ZnMnS2 (P-4m2) by DFT-HSE06 → theoretical minimum direct band gap 3.46 eV, crystal density 3.64 g/cm^3, energy above the convex hull of competing phases 10 meV/atom
LaTiAsO6 (P6322) by r2SCAN+U → average volume per atom 12.7 Å3/atom
LiAlSiS4 (I-4) by DFT-HSE06 → theoretical minimum direct band gap 4.28 eV
Al3O3N (P63/m) by r2SCAN, at 300 K with vibrations → equilibrium volume at 300 K (r2SCAN + phonons) 11.74 Å3/atom
MgBeO2 (I-42d), temperature: 300 by DFT-r2SCAN → κ_ph ∥ c (300 K, BTE, r2SCAN) 30.05 W m-1 K-1
Hf2CPo (P63/mmc) by r2SCAN, intrinsic part, bands filled at 300 K → spin Hall conductivity (r2SCAN) -640 ħ/e S/cm, σ_SH (r2SCAN, spin ∥ spin current) 416 ħ/e S/cm
GaCrF6 (R-3), temperature: 300, mass of: Ga, mass: 27.0 by Boltzmann equation in the hybrid HSE06, with Ga's mass set to 27 (remark: without scattering by spins) → HSE06 Boltzmann-transport mean phonon thermal conductivity at 300 K with mass substitution on one element 9.77 W m-1 K-1, maximum directional κ_lat at T = 300 K from the phonon BTE with HSE06 force constants and an artificial mass for one element 12.59 W m-1 K-1, phonon thermal conductivity κ_ph in the lowest-κ direction at 300 K, from the Boltzmann equation with the HSE06 hybrid functional and a modified mass for one element 8.37 W m-1 K-1, κ_L,max/κ_L,min at 300 K (HSE06 phonon BTE, mass of one element altered) 1.50, mean lattice thermal conductivity κ_l at 300 K from HSE06 Boltzmann transport, with all elements monoisotopic and one assigned a different mass 9.79 W m-1 K-1, HSE06 phonon BTE thermal conductivity in the a direction at 300 K with a modified mass for one atomic species 8.37 W m-1 K-1
AgGaTeS (Cc) by DFT-r2SCAN → shear elastic modulus 19 GPa, Young's modulus 51 GPa
BiPt5Se3 (Pc) by DFT-r2SCAN → shear elastic modulus 41 GPa, Young's modulus 111 GPa
Sr3BP3 (P63/m) by DFT-HSE06 → theoretical E_gap 1.90 eV
CsBSe2 (R-3c) by DFT-HSE06 → E_form -0.76 eV per atom
KBeAlAsP (Imm2) by DFT-HSE06 → theoretical E_gap 1.90 eV
Zn2AuGaTe4 (I-42m), temperature: 600, bands: hse06, carriers: holes, doping: 19 by strained cells' stresses (r2SCAN) → P-wave modulus (AMSET input) 83 GPa
Zr4Mo (I4/m) by r2SCAN, for the best-conducting or the mean polarisation (remark: above a zero of ε1 at 1.83 eV that is too damped to count) → lowest plasmon energy (best-conducting or mean polarization) 9.18 eV
CaAg2O4 (I41/a) by Meep, on r2SCAN with the gap of HSE06 → wire-grid PER at 365 nm 12.1 dB, wire-grid transmittance T at λ = 365 nm 78 %
Hf2BTe MAX phase by Meep, on r2SCAN → wire-grid PER at 365 nm 25.5 dB, wire-grid transmittance T at λ = 365 nm 67 %